## AgBi in P21/m
r2SCAN+rVV10 results
C44: 14.6 GPa
C55: 12.9 GPa
C66: 36.6 GPa
C15: -0.3 GPa
C25: 0.0 GPa
C35: 0.1 GPa

## ZnHgTe2 in Pna2_1
r2SCAN+rVV10 results
average Hg Bader charge: 0.18 e
average Zn Bader charge: 0.59 e
average Te Bader charge: -0.39 e

## Nb6WGa in Pm-3
r2SCAN meta-GGA results
K_0: 190 GPa

## Y8GeAs3Te4 in R-3m
r2SCAN+rVV10 results
occupied Te 5p band center relative to the Fermi level: -4.11 eV

## Ag2PtBa2 in C2/m
r2SCAN meta-GGA results
C11: 51.9 GPa
C12: 29.5 GPa
C13: 25.7 GPa
C22: 56.7 GPa
C23: 31.2 GPa
C33: 51.7 GPa

## PdMnAs in P-62m
r2SCAN meta-GGA results
mean imaginary part of the interband dielectric function from 800 to 2500 nm: 28

## NbMnBa2O6 in I4/mmm
r2SCAN+U results
density of states effective mass for electrons: 2.1 m_0
effective density of states in the conduction band at 300 K: 7.5e+19 per cm³
separation between the lowest conduction band and the next one of the same spin: 1.21 eV
effective mass (holes): 0.77 m_0
m_h* (DOS): 1.9 m_0
effective density of states at the valence band edge at 300 K: 6.4e+19 per cm³

## SnAu7Ba2 in P-4m2
r2SCAN meta-GGA results
ε_2^inter(3 eV): 7.6
ε_2^inter(5 eV): 6.1